| Crystal | Symmetry | System | Method | Result |
|---|---|---|---|---|
| Mg2 Ti3 | R-3m, no. 166 | - | LDA | DOS near E_F (about ±0.2 eV) 1.541 states/eV per atom; electron spin polarization in an energy window around E_F 1.02 %; largest local magnetic moment (spin contribution) 0.496 μB |
| Sr2CuO3 (distrontium cuprate) | Immm, no. 71 | uniaxial strain ∥ [001]: -1% | HISS | DOS near E_F (about ±0.2 eV) 0.081 states/eV per atom; E(ε) − E(0) 0.841 meV per atom; uniaxial stress (+ tensile, − compressive) -1.897 GPa |
| As3 Bi1 Cd2 Pb2 | C2, no. 5 | constrained to the Cd2Sn2BiAs3 lattice | optB88-vdW | DOS near E_F (about ±0.2 eV) 0.103 states/eV per atom |
| ordered W1.5Mo1.5Sn0.5Ge0.5 | R3, no. 146 | - | HSE06 | DOS near E_F (about ±0.2 eV) 0.407 states/eV per atom |